{"compound": "TmRuF7", "space_group": "P2_1/m", "method": "r2SCAN meta-GGA", "formation enthalpy [eV atom⁻¹]": -3.11}
{"compound": "HfZrTiNi3PdAs4", "space_group": "Pm", "method": "r2SCAN meta-GGA", "formation enthalpy [eV atom⁻¹]": -0.81}
{"compound": "Sr2ErReO6", "space_group": "Fm-3m", "method": "r2SCAN meta-GGA", "formation enthalpy [eV atom⁻¹]": -2.90}
{"compound": "Yb7Au3", "space_group": "P6_3mc", "method": "r2SCAN meta-GGA", "formation enthalpy [eV atom⁻¹]": -0.65}
{"compound": "ZrMn5Al7", "space_group": "Cm", "method": "r2SCAN meta-GGA", "formation enthalpy [eV atom⁻¹]": -0.30}
{"compound": "Ru5GaGe4", "space_group": "P4/mmm", "method": "r2SCAN meta-GGA", "formation enthalpy [eV atom⁻¹]": -0.26}
{"compound": "Ni5RhTe12", "space_group": "C2/m", "method": "r2SCAN+rVV10", "formation enthalpy [eV atom⁻¹]": -0.27}
{"compound": "Ba3ScAl2O8", "space_group": "C2/m", "method": "r2SCAN meta-GGA", "formation enthalpy [eV atom⁻¹]": -3.16}
{"compound": "Y6SnAs2S3", "space_group": "C2/m", "method": "r2SCAN meta-GGA", "formation enthalpy [eV atom⁻¹]": -1.87}
{"compound": "La8CoIrAu2", "space_group": "P2/m", "method": "r2SCAN meta-GGA", "formation enthalpy [eV atom⁻¹]": -0.42}
{"compound": "Mg4ZnTa3N8", "space_group": "R-3m", "method": "r2SCAN meta-GGA", "formation enthalpy [eV atom⁻¹]": -1.14}
{"compound": "LaMg2Cu2", "space_group": "I4/mmm", "method": "r2SCAN meta-GGA", "formation enthalpy [eV atom⁻¹]": -0.13}
{"compound": "NaCu2U2S6", "space_group": "P-1", "method": "r2SCAN meta-GGA", "formation enthalpy [eV atom⁻¹]": -1.31}
{"compound": "Cu3ZrSe4", "space_group": "Amm2", "method": "r2SCAN meta-GGA", "formation enthalpy [eV atom⁻¹]": -0.64}
{"compound": "Cs3LaU2Se9", "space_group": "P-3m1", "method": "r2SCAN+rVV10", "formation enthalpy [eV atom⁻¹]": -1.47}
{"compound": "Ba2SrIn2Bi4", "space_group": "C2/m", "method": "r2SCAN+rVV10", "formation enthalpy [eV atom⁻¹]": -0.80}